Computed values

formula; symmetry; method; result
ordered Ga0.5Al0.5P; P-4m2; ensemble Monte Carlo (on r2SCAN's valleys corrected by HSE06); "electron drift velocity reduction from E_peak to 2E_peak (T = 600 K) 11 %; peak drift velocity vp of electrons at 600 K 0.838 10⁷ cm/s; applied field at 600 K needed to bring electrons to 90% of their highest drift velocity 120 kV/cm; Monte Carlo electron mobility along the field at 600 K 93 cm² V⁻¹ s⁻¹; average electron energy at 100 kV/cm and 600 K 0.139 eV; transient electron drift velocity averaged over the initial 50 nm at 100 kV/cm and 600 K 0.68 10⁷ cm/s"
Cu2MgSiSeS3; Cm; ensemble Monte Carlo (on r2SCAN's valleys corrected by HSE06); "electron drift velocity reduction from E_peak to 2E_peak (T = 600 K) 25 %; peak drift velocity vp of electrons at 600 K 0.85 10⁷ cm/s; applied field at 600 K needed to bring electrons to 90% of their highest drift velocity 51 kV/cm; Monte Carlo electron mobility along the field at 600 K 190 cm² V⁻¹ s⁻¹; field Ep at the maximum of the 600 K electron velocity-field curve 74 kV/cm; average electron energy at 100 kV/cm and 600 K 0.297 eV"
Al2GaP3; Cc; ensemble Monte Carlo (on r2SCAN's valleys corrected by HSE06); "electron drift velocity reduction from E_peak to 2E_peak (T = 600 K) 15 %; peak drift velocity vp of electrons at 600 K 0.905 10⁷ cm/s; applied field at 600 K needed to bring electrons to 90% of their highest drift velocity 100 kV/cm; Monte Carlo electron mobility along the field at 600 K 130 cm² V⁻¹ s⁻¹; average electron energy at 100 kV/cm and 600 K 0.153 eV; transient electron drift velocity averaged over the initial 50 nm at 100 kV/cm and 600 K 0.81 10⁷ cm/s"